Simulation summary

At the DFT-r2SCAN level, the point defect Re_{In} in ZnInGaO4 (R3m, #160) (remark: the spin is unsure) shows a local magnetic moment on the Re atom in charge state +1, within its PAW sphere of 2.56 Bohr magnetons.